Simulation summary

- rosiaite (lead metaantimonate): r²SCAN vibrational free energy F_vib at T = 50 K 67 meV atom⁻¹, vibrational free energy F_vib at T = 100 K 64 meV atom⁻¹, vibrational free energy F_vib at T = 200 K 53 meV atom⁻¹, vibrational free energy F_vib at T = 298 K 34 meV atom⁻¹, vibrational free energy F_vib at T = 600 K -58 meV atom⁻¹, vibrational free energy F_vib at T = 1000 K -235 meV atom⁻¹
- tetragonal CaSmCuO₃Cl (P4/nmm, #129): r²SCAN vibrational free energy F_vib at T = 50 K 49 meV atom⁻¹, vibrational free energy F_vib at T = 100 K 47 meV atom⁻¹, vibrational free energy F_vib at T = 200 K 35 meV atom⁻¹, vibrational free energy F_vib at T = 298 K 13 meV atom⁻¹, vibrational free energy F_vib at T = 600 K -92 meV atom⁻¹, vibrational free energy F_vib at T = 1000 K -290 meV atom⁻¹
- orthorhombic Sr₂ZnBiAs (Cmc2₁, #36): r²SCAN+rVV10 vibrational free energy F_vib at T = 50 K 19 meV atom⁻¹, vibrational free energy F_vib at T = 100 K 12 meV atom⁻¹, vibrational free energy F_vib at T = 200 K -16 meV atom⁻¹, vibrational free energy F_vib at T = 298 K -56 meV atom⁻¹, vibrational free energy F_vib at T = 600 K -222 meV atom⁻¹, vibrational free energy F_vib at T = 1000 K -502 meV atom⁻¹
- MgSe (P63/m): r²SCAN+rVV10 vibrational free energy F_vib at T = 50 K 34 meV atom⁻¹, vibrational free energy F_vib at T = 100 K 30 meV atom⁻¹, vibrational free energy F_vib at T = 200 K 10 meV atom⁻¹, vibrational free energy F_vib at T = 298 K -19 meV atom⁻¹, vibrational free energy F_vib at T = 600 K -152 meV atom⁻¹, vibrational free energy F_vib at T = 1000 K -388 meV atom⁻¹
- AlB2-type TiB2 (P6/mmm): r²SCAN vibrational free energy F_vib at T = 50 K 103 meV atom⁻¹, vibrational free energy F_vib at T = 100 K 103 meV atom⁻¹, vibrational free energy F_vib at T = 200 K 101 meV atom⁻¹, vibrational free energy F_vib at T = 298 K 94 meV atom⁻¹, vibrational free energy F_vib at T = 600 K 44 meV atom⁻¹, vibrational free energy F_vib at T = 1000 K -73 meV atom⁻¹
- monoclinic Sr₂SiTe₂Se₂ (P2₁/m, #11): r²SCAN+rVV10 vibrational free energy F_vib at T = 50 K 25 meV atom⁻¹, vibrational free energy F_vib at T = 100 K 18 meV atom⁻¹, vibrational free energy F_vib at T = 200 K -10 meV atom⁻¹, vibrational free energy F_vib at T = 298 K -48 meV atom⁻¹, vibrational free energy F_vib at T = 600 K -208 meV atom⁻¹, vibrational free energy F_vib at T = 1000 K -480 meV atom⁻¹
- lithium formate monohydrate (CH₃LiO₃): r²SCAN+rVV10 vibrational free energy F_vib at T = 50 K 178 meV atom⁻¹, vibrational free energy F_vib at T = 100 K 177 meV atom⁻¹, vibrational free energy F_vib at T = 200 K 169 meV atom⁻¹, vibrational free energy F_vib at T = 298 K 157 meV atom⁻¹, vibrational free energy F_vib at T = 600 K 95 meV atom⁻¹, vibrational free energy F_vib at T = 1000 K -28 meV atom⁻¹
- triclinic KNa₂P₃O₉ (P1̄, #2): r²SCAN vibrational free energy F_vib at T = 50 K 86 meV atom⁻¹, vibrational free energy F_vib at T = 100 K 85 meV atom⁻¹, vibrational free energy F_vib at T = 200 K 74 meV atom⁻¹, vibrational free energy F_vib at T = 298 K 58 meV atom⁻¹, vibrational free energy F_vib at T = 600 K -26 meV atom⁻¹, vibrational free energy F_vib at T = 1000 K -189 meV atom⁻¹